DFT results

Mg2MnWO6 [P-1]; r2SCAN+U; density: 5.65 g/cm³; energy above competing phases: 36 meV/atom